First-principles data

crystal & space group & case & method & result \\
\hline
hexagonal Nb2Mn3Zn & P63/mmc, hexagonal & double counting: fixed, bands: r2scan, kelvin: 600 & r²SCAN+DMFT at 600 K with a fixed double counting & magnetic-ion PDOS normalized to the total DOS at the poorer DMFT gap edge (0 when the gap is absent or determined by a wide band) 0.00 % \\
triclinic CsMn2SbBr2 & P-1, triclinic & - & r2SCAN & mean atomic volume 35.0 Å^3/atom \\
monoclinic Fe2HfSe4 & C2/m, monoclinic & - & r²SCAN+rVV10 & formation energy from the elements -0.78 eV atom⁻¹ \\
orthorhombic Ba4CdScRuMoO12 & Pmmn, orthorhombic & - & r²SCAN+U+rVV10 & shear modulus G 81 GPa; E-modulus 205 GPa \\
monoclinic LaHfO2(AsO4) & C2/c, monoclinic & - & r²SCAN+rVV10 & mean atomic volume 12.5 Å^3/atom \\
trigonal V5Mn4Al2Si & P-3m1, trigonal & - & r2SCAN & magnetic moment 0.76 μB/atom \\
Ti3V2Mo3C8 & P63/mmc & - & r2SCAN & crystallographic density D_x 6.66 g/cm3; cohesion energy 6.89 eV atom⁻¹; density of states at the Fermi level 0.197 per eV per atom \\
orthorhombic LaNb8O14 & Pbam, orthorhombic & - & r2SCAN & magnetic moment 0.00 μB/atom \\
monoclinic LaPd6Si3 & P21/m, monoclinic & - & r2SCAN & formation energy from the elements -0.79 eV atom⁻¹ \\
orthorhombic K2SiP2 & Ibam, orthorhombic & - & r2SCAN & mean atomic volume 27.2 Å^3/atom \\
orthorhombic Cu3FeO3 & Amm2, orthorhombic & - & r²SCAN+U & magnetic moment 0.00 μB/atom \\
Hf2N2Se & Immm & - & HSE06 & magnetic moment 0.00 μB/atom \\